Within DFT-PBEsol, the (11-20) surface of MgScCu2Ga2 (space group P-3m1) (4.2 Å film) is found to have a density of states within about 0.2 eV of the Fermi level of 0.648 states/eV per atom.
Ge substituting for In (site 4 of 8) in In4P3As (space group P3m1) (1 in 24) was studied in DFT-r2SCAN, where its lattice constant a equals 4.198 Å, its lattice constant c equals 27.58 Å, its mean distance from the doped site to its 4 nearest neighbours equals 2.484 Å and its change in volume per atom equals -0.397 %.
Within evGW0@r2SCAN, Na2H4InO4Cl (space group P4/nmm) is found to have a calculated band gap of 6.78 eV.
Within PET-OMat-S (machine-learned potential), CoNi3B4 (space group Pm) is found to have a shear modulus (Hill average) of 111.8 GPa, a Young's modulus (Hill average) of 294.5 GPa, a highest zone-centre vibration of the computed cell of 753.5 cm⁻¹, an energy of mixing from CoB and NiB in the Pnma structure of -3.698 meV/atom, a Poisson's ratio (Hill average) of 0.316 and a longitudinal speed of sound in a polycrystal of 7.577 km/s.